Calculated properties

Task: estimate the r2SCAN on HSE06 geometries result for a pair made of W on the Hf site and Ba on the Hf site in monoclinic hafnium(IV) oxide (P2₁/c) (charge -1, spin 1/2, about C1 symmetry, nucleus: Hf with 7 O at 2.06 to 2.23 Å, 3.85 Å from the atom with the most spin) (remark: hardly checked against measurements for such a metal; the isotropic part lacks core polarization).
Answer: isotropic ¹⁷⁷Hf hyperfine coupling a 18.3 MHz and axial ¹⁷⁷Hf hyperfine coupling b (A∥ = a + 2b) 1.03 MHz